{"compound": "clean monoclinic HfO2(-111) slab", "system": "surface Hf atom (bonded to 6 O, and to C of the adsorbate; 0.9 Å below the adsorbate-free surface's top heavy atom; one of 2 alike) beside the adsorbed product of the step CCTBA → CO* + C11H10Co2O5* (CCTBA dissociates at its Co-C bond), coverage = 0.76/nm2", "method": "HSE06 ΔSCF on r2SCAN+rVV10 geometries", "remark": "its lab check passed, but had no case like this; the product may have lower forms; less sure, as electrons probably drifted into a level that the hole pulls down; less sure for a transition metal in a compound", "EB(Hf 4f7/2) − EB(substrate Hf 4f7/2) [eV]": -0.12}